First-principles data

When β-MgMoO4 (C2/m) is calculated with r²SCAN, the calculated dE_g/d ln V is 0.94 eV, the pressure derivative of the band gap is -10.2 meV per GPa and the calculated dE_g^dir/d ln V is 0.63 eV. When galaxite (MnAl<sub>2</sub>O<sub>4</sub>) is calculated with r²SCAN+U, the calculated dE_g/d ln V is -4.20 eV, the pressure derivative of the band gap is 21.1 meV per GPa, the calculated dE_g^dir/d ln V is -4.20 eV and the magnetic moment increase Δμ/μ under 1% tensile volumetric strain is 0.04 %.